TiTaC2 [R-3m], neutral vacancy on the C sublattice (next to 6 Ta), 32-atom supercell by PBE -> electronic density of states near the Fermi level (within about 0.4 eV) 0.289 states/eV per atom
Hf2TaNbN4 [P3m1] by r2SCAN -> electronic density of states near the Fermi level (within about 0.4 eV) 0.242 states/eV per atom